Simulation summary

CsI (cesium iodide), (110)-oriented film, roughly 10 angstroms thick by PBE -> ionization potential 4.91 eV
Li2PtF6 (space group P42/mnm), (001) surface, 18.3 Å film by RPBE (remark: doubtful: it includes the strain energy of another functional's geometry) -> specific surface energy 0.17 J/m^2
(10-10)-oriented trigonal Mg2 O3 Zn1 surface (space group P-3m1), thickness t = 10.4 Å by PBE+D3(BJ) -> ionization potential 3.90 eV
body-centered tetragonal indium by PBEsol -> density of states N(E) averaged over approximately EF ± 0.2 eV 0.440 states/eV per atom, Fermi-surface average of vF 15.18 10⁵ m/s
monoclinic ordered GaS0.25Se0.75 (space group Cm) by PBE0@PBE -> computed E_gap 2.55 eV
trigonal Al2 C2 Hf3 W1 (space group P3m1), substitutional Si on the C site (SiC) (next to 3 Hf and 3 W), 12.5% Si doping by r2SCAN -> density of states N(E) averaged over approximately EF ± 0.4 eV 0.309 states/eV per atom
WMo2 (space group P-3m1), (0001) surface, 8.2 Å film by r2SCAN+rVV10 (remark: doubtful: it includes the strain energy of another functional's geometry) -> specific surface energy 3.71 J/m^2
trigonal Bi1 I6 Sb1 (space group P312), 2D slab, 2-layer slab by r2SCAN+D3(BJ) -> computed E_gap 2.41 eV
orthorhombic N3 Nb1 Ta2 (space group Amm2) by PBEsol -> minimum optical phonon frequency ω_min at the Γ point (imaginary modes negative) 149.6 cm⁻¹
L12 Ag3In, neutral interstitial In (In_i), 32-atom supercell, In-rich conditions by vdW-DF (remark: doubtful: it includes the strain energy of another functional's geometry) -> E_form 3.39 eV
tetragonal Al3 Co1 Ir1 Ni1 (space group P4mm), neutral vacancy on the Ni sublattice (VNi), 24-atom host supercell, chemical potentials taken from the elemental phases by PBE (remark: doubtful: it includes the strain energy of another functional's geometry) -> E_form 1.11 eV
trigonal Al2 C4 Ta3 Ti3 (space group P-3m1), substitutional Ga on the Al site (GaAl), 16.7% Ga doping by PBE -> lattice constant a 3.097 angstrom, lattice constant c 18.91 angstrom, mean dopant-site bond length (CN = 12) 2.984 angstrom, volume change per atom -0.153 %
wurtzite ZnTe (space group P63mc), Br substituting for Te, 1 in 18 by LDA (remark: doubtful: it includes the strain energy of another functional's geometry) -> energy of substitution 0.51 eV
HfZrGe2O8 (space group I-4), neutral Li interstitial, 24-atom cell, from the pure elements by PBE (remark: doubtful: it includes the strain energy of another functional's geometry) -> E_form 1.69 eV
Zr2GeSiO8 (space group I-4), Ta substituting for Zr (site 1 of 2), 1 in 4 by PBE -> total spin magnetic moment of the cell 1 Bohr magnetons, highest spin moment of any atom 0.687 Bohr magnetons
tetragonal Fe2 Ni3 Pt1 (space group P4/mmm) by WC -> computed E_gap 0.00 eV